## gaseous C7H6F2N (SMILES Nc1ccc([C](F)F)cc1)
ωB97M-V//ωB97X-D3(BJ) results
remark: not checked against measurements
adiabatic electron affinity: 0.83 eV

## gaseous Hf(NMe2)3(OH), name: tris(dimethylamido)(hydroxo)hafnium
r2SCAN-D4//ωB97X-D3(BJ) results
remark: not checked against measurements; more diffuse functions might bind the anion more; the ion is at best metastable
adiabatic electron affinity: -0.48 eV
E(neutral) − E(anion) at the anion's equilibrium geometry: 0.36 eV

## gaseous Hf(NH2)(NMe2), name: amido(dimethylamido)hafnium
CCSD(T)//ωB97X-D3(BJ) results
remark: not checked against measurements; more diffuse functions might bind the anion more
adiabatic electron affinity: 0.05 eV
E(neutral) − E(anion) at the anion's equilibrium geometry: 0.12 eV

## gaseous SiEtF, name: ethylfluorosilicon
B2GP-PLYP-D3(BJ)//ωB97X-D3(BJ) results
adiabatic electron affinity: 0.42 eV